BaInI3 (space group Pnma) | DFT (r2SCAN) | formation enthalpy -1.45 eV per atom
NaCuNb2S4 (space group P3m1) | DFT (r2SCAN) | magnetic moment 0.00 μB/atom